Calculated properties

With LDA, we obtain for substitutional gallium on the zinc site in Zn2Sn2PSb3 [C2, No. 5] (sublattice concentration 1/8) a computed HOMO-LUMO gap of 0.000 eV.
Calculations on Ti6O [C2/m] with WC yield a density of electronic states g(E) within roughly 0.4 eV on either side of the Fermi level of 0.916 states/eV per atom.
With HISS, we obtain for a (11-20)-oriented surface of RbTlI2 [R3m, No. 160] (14.7 Å thick layer) a computed minimum direct band gap of 3.907 eV.
Calculations on a neutral scandium monovacancy (12-fold site) in Sc3AgIn2 [P4/mmm, No. 123] (pure-element reservoirs, 24-atom supercell) with r²SCAN yield an energy of formation of 1.4 eV.
Calculations on VRuPtNi [Pmmm, No. 47] with r2SCAN+SOC yield a density of electronic states g(E) within roughly 0.4 eV on either side of the Fermi level of 0.918 states/eV per atom.
With HISS, we obtain for substitutional arsenic on the germanium site (site 1 of 2) in Y8AuGe5 [I-4, No. 82] (sublattice concentration 1/10) a density of electronic states g(E) within roughly 0.4 eV on either side of the Fermi level of 0.393 states/eV per atom.
Calculations on AlGaGe2S6 [P312, No. 149] with HSE06+D3 yield an onset of the high-absorption region (α ≥ 10/μm) of 3.113 eV, a reflectance at 589 nm of 21.30 %, a n at 589 nm of 2.714, an extinction coefficient at 589 nm of 0.000, a n at 193 nm of 2.811 and an extinction coefficient at 193 nm of 1.573.
Calculations on RbScTe2 [R-3m, No. 166] with HSE06 yield a volume of 34 Å^3/atom.
With r²SCAN, we obtain for the (010) surface of BaCu2Te2 [Pnma] (8.8 Å film) a CBM depth below vacuum of 2.5 eV.
Calculations on a (11-20)-oriented surface of Ga3BN3P [P3m1, No. 156] (7.9 Å thick layer) with r²SCAN yield a specific surface energy of 1.5 J/m².
Calculations on MgCu2Se2 [R-3m] with MACE-MPA-0 (machine-learned potential) yield an elastic modulus C44 of 25.72 GPa, a Voigt-Reuss-Hill Poisson ratio ν_VRH of 0.318, a polycrystalline longitudinal elastic wave velocity vl of 4.452 km s⁻¹, a polycrystalline transverse sound velocity of 2.302 km s⁻¹ and a Debye temperature from elastic constants of 290.4 K.
Calculations on LaCo2SiN [Cmcm, No. 63] with r²SCAN yield a polycrystalline longitudinal elastic wave velocity vl of 6.090 km s⁻¹, a polycrystalline transverse sound velocity of 3.390 km s⁻¹ and a Debye temperature from elastic constants of 466.2 K.
Calculations on Mg3Y3PtSi2 [P-62m] with r2SCAN+SOC yield a volume of 21 Å^3/atom.
With PET-OMat-S (machine-learned potential), we obtain for Co2Ni3As2 [Ibam, No. 72] an E_f of -0.2 eV atom⁻¹.
With GAM, we obtain for a (11-20)-oriented surface of LuTlS2 [R-3m, No. 166] (3.9 Å thick layer) a computed band gap of 2.5 eV.
With BEEF-vdW, we obtain for a neutral zirconium monovacancy in La2ScZrAs4 [P2/m, No. 10] (pure-element reservoirs, 32-atom supercell) (remark: doubtful: it includes the strain energy of another functional's geometry) an energy of formation of 4.3 eV.
Calculations on Mg3LuSc2N3O3 [C2/m] with HLE16 yield a harmonic average of the effective mass of holes over crystal directions of 0.374 m₀.
Calculations on CdHgSeTe [Pmc21] with r2SCAN+SOC (remark: doubtful: it includes the strain energy of another functional's geometry) yield an E_f of -0.4 eV atom⁻¹.
With r2SCAN+D3(BJ), we obtain for substitutional sulfur on the fluorine site in Rb2CaZnF6 [Fm-3m, No. 225] (sublattice concentration 1/24) (remark: doubtful: it includes the strain energy of another functional's geometry) a substitution energy E_sub of 6.2 eV.
With HSE06, we obtain for a (11-20)-oriented surface of Nb3WC4 [R-3m, No. 166] (6.3 Å thick layer) (remark: doubtful: it includes the strain energy of another functional's geometry) a specific surface energy of 3.1 J/m².
With PET-OMat-S (machine-learned potential), we obtain for Fe2CoB2 [P4/mbm, No. 127] a volume of 8 Å^3/atom.
Calculations on a neutral oxygen monovacancy in BaSr2AlO [Pmmm, No. 47] (pure-element reservoirs, 30-atom supercell) with HSE06 (remark: doubtful: it includes the strain energy of another functional's geometry) yield an energy of formation of 6.0 eV.
Calculations on a (11-20)-oriented surface of La6RhCo2 [P-31m, No. 162] (10.4 Å thick layer) with AM05 (remark: doubtful: it includes the strain energy of another functional's geometry) yield a specific surface energy of 1.0 J/m².
With r²SCAN, we obtain for stannite-type Cu2HgGeTe4 a density of 6.591 g/cm3, a nearest-neighbor distance averaged over all atoms of 2.613 Å, a lattice constant a of 6.187 Å, a cell length c of 11.99 Å and a mean Te–neighbor distance (4 nearest neighbors) of 2.657 Å. Experiment gives it a density of 6.743 g/cm³ (tetragonal, calculated from X-ray cell) and a = 6.114, c = 11.928 Å (stannite, 300 K).